{"compound": "CuAlF4", "space_group": "Cmmm", "method": "DFT-PBEsol", "mean electron mass [m_e]": 0.66}
{"compound": "HfSSe", "space_group": "Pm, monoclinic", "system": "(001) plane strained biaxially by -0.5%", "method": "PBE+D3(BJ)", "remark": "doubtful: the gap is so narrow that the bands may be inverted", "mean electron mass [m_e]": 0.43}
{"compound": "Al₄SeS₃", "space_group": "P3m1, trigonal", "method": "DFT-r2SCAN", "mean electron mass [m_e]": 0.51}
{"compound": "ScLuO₃", "space_group": "P3̄m1, trigonal", "method": "DFT-PBE", "mean electron mass [m_e]": 1.20}
{"compound": "InCu₇O₄", "space_group": "P2/m, monoclinic", "system": "(100) plane strained biaxially by +3%", "method": "PBE+U", "mean electron mass [m_e]": 0.25}
{"compound": "AlGaB₂N₄", "space_group": "Amm2, orthorhombic", "system": "uniaxial strain ε = +2% along [001]", "method": "DFT-r2SCAN", "mean electron mass [m_e]": 0.48}
{"compound": "Al4SbAs2P", "space_group": "P-42m", "system": "on the lattice of Ga4SbAs2P", "method": "DFT-PBE", "mean electron mass [m_e]": 0.16}
{"compound": "AlGaP2", "space_group": "P3m1", "method": "DFT-PBEsol", "mean electron mass [m_e]": 0.28}
{"compound": "MgSn3Cd2O6", "space_group": "P4mm", "system": "at 1.5 GPa", "method": "PBE+D3(BJ)", "mean electron mass [m_e]": 1.24}
{"compound": "kutnahorite (CaMnC₂O₆)", "method": "mBJ", "mean electron mass [m_e]": 2.12}
{"compound": "KScZr₂O₆", "space_group": "Amm2, orthorhombic", "method": "DFT-r2SCAN", "mean electron mass [m_e]": 1.56}
{"compound": "CsLiNb₂O₆", "space_group": "R3, rhombohedral", "method": "DFT (LDA)", "remark": "doubtful: this method may have relaxed the cell to another structure than the given one", "mean electron mass [m_e]": 3.07}
{"compound": "NaLiBi₂O₆", "space_group": "R32, rhombohedral", "method": "DFT-PBEsol", "mean electron mass [m_e]": 0.57}
{"compound": "silver orthovanadate", "space_group": "P1̄, triclinic", "method": "DFT-r2SCAN", "mean electron mass [m_e]": 1.40}
{"compound": "Sn2SiGe7C10", "space_group": "C2", "method": "DFT-r2SCAN", "mean electron mass [m_e]": 0.34}
{"compound": "GeSi₃O₈", "space_group": "C2/m, monoclinic", "system": "4 GPa", "method": "DFT-PBEsol", "mean electron mass [m_e]": 0.46}
{"compound": "Sn₇ZnO₈", "space_group": "Pmm2, orthorhombic", "method": "PBE+D3(BJ)", "mean electron mass [m_e]": 0.35}
{"compound": "Ba₂TiSnO₆", "space_group": "Pmm2, orthorhombic", "system": "(100) plane strained biaxially by +1.2%", "method": "DFT-PBE", "mean electron mass [m_e]": 0.35}
{"compound": "AgGaSeS", "space_group": "I2₁2₁2₁, orthorhombic", "method": "WC", "mean electron mass [m_e]": 0.09}
{"compound": "GaPO4", "space_group": "C2221", "system": "-0.8% uniaxial strain along [010]", "method": "DFT-PBEsol", "mean electron mass [m_e]": 0.54}
{"compound": "In₂ScAlN₄", "space_group": "Cm, monoclinic", "method": "AM05", "mean electron mass [m_e]": 0.20}
{"compound": "TiSi₃O₈", "space_group": "Fmm2, orthorhombic", "method": "DFT-PBEsol", "remark": "doubtful", "mean electron mass [m_e]": 5.79}
{"compound": "CdMgZn₂Se₄", "space_group": "P4̄2m, tetragonal", "system": "(110) plane strained biaxially by +1.6%", "method": "PBE+D3(BJ)", "mean electron mass [m_e]": 0.10}
{"compound": "Sc₅InN₆", "space_group": "Cmmm, orthorhombic", "system": "(100) plane strained biaxially by -1%", "method": "DFT-r2SCAN", "mean electron mass [m_e]": 0.30}
{"compound": "MgTiO3", "space_group": "P4mm", "method": "DFT (LDA)", "remark": "doubtful", "mean electron mass [m_e]": 0.87}
{"compound": "In₂GaAlO₆", "space_group": "P6̄m2, hexagonal", "system": "(0001) plane strained biaxially by -0.75%", "method": "WC", "mean electron mass [m_e]": 0.24}
{"compound": "HfZrNi2Sn2", "space_group": "R3m", "system": "+2% uniaxial strain along [0001], other dimensions held", "method": "DFT-PBE", "mean electron mass [m_e]": 0.51}
{"compound": "Sn3S5Se", "space_group": "P3m1", "system": "-3% uniaxial strain along [0001]", "method": "PBE+D3(BJ)", "mean electron mass [m_e]": 0.34}
{"compound": "Al₄SbAs₃", "space_group": "P4̄3m, cubic", "system": "+3% [001] uniaxial strain, lateral dimensions fixed", "method": "DFT-PBE", "mean electron mass [m_e]": 0.10}
{"compound": "GeSiO₄", "space_group": "C2, monoclinic", "system": "(001) plane strained biaxially by -1.2%", "method": "DFT-PBE", "mean electron mass [m_e]": 0.59}
{"compound": "Sr₂ZrSnO₆", "space_group": "I4/m, tetragonal", "method": "LDA+U", "mean electron mass [m_e]": 0.49}
{"compound": "Ga₂Al₂B₃As₇", "space_group": "I4̄m2, tetragonal", "system": "10 GPa", "method": "PBE+D3", "remark": "doubtful", "mean electron mass [m_e]": 0.64}